Simulation summary

Formula; System; Method; Remark; Result
the reaction Ta((CH3)3CN)(N(CH3)2)* → Ta(N(CH3)2)* + (CH3)3CN* on Al-terminated Al3Ta(110) precovered with 17.2 Al per nm²; 1.4 nm² cell; rev-vdW-DF2; "this method missed its lab check on clean surfaces' barriers; the surface itself rearranges; the barrier may be too high, as the path starts above the reactants' lowest state; the saddle has no imaginary mode on a rigid slab; a lower path, on which other bonds change too, may exist"; activation energy (Ea) relative to the adsorbed reactant state 0.81 eV
the reaction ZrCpCl3* → ZrCpCl2* + Cl* on Al-terminated D023-ZrAl3(110); -; r2SCAN+rVV10//rev-vdW-DF2; the same calculation in rev-vdW-DF2 missed its lab check; "activation energy (Ea) relative to the adsorbed reactant state 0.12 eV; Ea,app (from the gas-phase reactant) -1.60 eV"
the reaction Co(acac)2* → Co(acac)* + acac* on Si-terminated CoSi2(111) precovered with 5.4 Cl per nm²; 1.49 nm² cell, acac: acetylacetonate; r2SCAN+rVV10//rev-vdW-DF2; "the same calculation in rev-vdW-DF2 missed its lab check on clean surfaces' barriers; a lower path may have been missed; DFT didn't follow the whole path; may be bound too weakly, as this method favours another spin; the top lies below the separated reactants or products"; "activation energy (Ea) relative to the adsorbed reactant state -0.17 eV; Ea,app (from the gas-phase reactant) -2.02 eV"
CH3CH2I(ads) → C2H5(ads) + I(ads) on acetylacetonate-covered Ru(0001) (2.5 ligands/nm²); 1.59 nm² cell, acac: acetylacetonate; RPBE//rev-vdW-DF2; the reactant is unbound in this method, so this means little; activation energy (Ea) relative to the adsorbed reactant state 0.58 eV